Simulation summary

Calculations on a N_Se center in orthorhombic BaHgSe2 in Pmc21 (2b (0.5, 0.02, 0.28)) with r2SCAN+rVV10 with HSE06 band edges yield an unpaired electron count at charge +2 of 1, an unpaired electron count at charge +1 of 0.00, an unpaired electron count at charge 0 of 1 and an unpaired electron count at charge -1 of 0.00.